S at the Σ17 (530)[001] symmetric tilt boundary in bcc Mo, solute in its most stable interstitial site, area per solute 0.87 nm²
functional: r2SCAN
remark: this method missed its lab check
impurity segregation energy with respect to the substitutional position in bulk Mo (negative = attractive): -2.52 eV